First-principles data

crystal & space group & case & method & remark & specific surface energy [J/m2] \\
\hline
TiAuAl (11$\bar{2}$0) & P$\bar{6}$m2 & 4.3 Å thick film & r2SCAN+SOC & doubtful: it includes the strain energy of another functional's geometry & 1.68 \\